orthorhombic Hf0.5Zr0.5O2 MIM structure with W(001) electrodes, Zr atom (bonded to 6 O at 2.07 to 2.53 Å and 1 H at 2.31 Å; bonded to the added H; 2.5 Å into the orthorhombic Hf0.5Zr0.5O2 from the electrode's outer plane that the polarization points away from) at interstitial H (1.5 Å into the orthorhombic Hf0.5Zr0.5O2 from the electrode's outer plane that the polarization points away from) in a stack by r2SCAN ΔSCF (remark: atoms' shifts narrowly missed their lab check; one small model of the interface; a final state screened by an electron from the metal, up to 1 eV under the poorly screened one; the oxide's binding energies are probably too high) -> Fermi-referenced Zr 3d binding energy of the solid minus the vacuum-referenced value for ZrF4 gas -9.75 eV
pristine monoclinic HfO2(-111), C atom (bonded to 2 H, C and S) of intact adsorbed BuSH, coverage 0.76 per nm² by PBEsol ΔSCF on r2SCAN+rVV10 geometries (remark: its lab check passed, but had no case like this) -> BE(C 1s) relative to E_vac of the surface prior to adsorption (single-line experimental calibration) 290.74 eV
C-type scandium oxide, rhodium substitutional on scandium, on the 8a site with 6 O neighbours at a mean 2.12 Å by r2SCAN with HSE06 band edges (remark: a further charge may be stable; the carriers may be the host's own; a charge may not be stable) -> highest stable charge state 3 e
amorphous multicomponent oxide with In, Ga and Zn cations in a mole ratio of 3:2:1, O atom (bonded to 2 In and 2 Ga; 2.57 Å from the defect) at an O vacancy holding one H (charge -1; as H on metal; the missing O was bonded to 1 In, 2 Ga and 1 Zn; nearest metals Ga at 1.8 Å, Ga at 2.2 Å, In at 2.5 Å, Ga at 3.0 Å and Zn at 3.2 Å) by r2SCAN (remark: such values missed their lab check; a learned potential made the glass; it may ionize in a larger cell; metals trap two of the electrons, and in HSE06 such forms are almost never as stable as charge +1; includes a lasting rearrangement of the glass) -> electric quadrupole coupling constant C_Q of the O-17 nucleus 3.37 MHz, asymmetry ηQ of the quadrupole coupling tensor 0.47
(001)-(2×1) surface of Si, clean away from the reaction site, reaction F* + H* → HF(g) (recombinative desorption) at the two atoms of one dimer (Si-F and Si-H), 2.36 nm² cell by RPBE//r2SCAN+rVV10 (remark: r2SCAN+rVV10 missed its lab check on barriers; a lower path may exist; no saddle was found) -> barrier height 2.53 eV
sandwich of non-crystalline HfO2 between TaN(001) slabs (oxygen content raised by 4.8 atoms per nm²), N atom (bonded to 5 Ta at 2.18 to 2.29 Å; 3.2 Å from the defect's centre; in the electrode's outer plane) at N on O's site (2.1 Å into the amorphous HfO2 from the electrode's outer plane) in a stack by r2SCAN (remark: one small model of the interface; the stack has a lower, rebuilt form; includes a wider rearrangement of the stack) -> ground-state net Bader charge on the nitrogen atom -1.78 e
NiSi(010) (Pnma, b < a and b < c) with 21.3 F atoms per nm² adsorbed on the clean surface, 1.13 nm² cell by r2SCAN+rVV10 (remark: a rebuilt layer, which a real surface needn't reach; from a provisional projection; the starting surface has a lower form) -> average F–Si ICOHP of added F bonded to 1 Si -8.71 eV, average covalent bond order ICOBI between F and Si for newly added F bonded to 1 Si 0.66
MoOCl4* + SiI3* → MoOCl3* + SiClI3* on the Mo/Si-terminated tetragonal MoSi2(110) surface by rev-vdW-DF2 (remark: this method missed its lab check; close to its periodic image, so may depend on the cell's size) -> activation energy Ea (reference: reactants adsorbed separately) 0.98 eV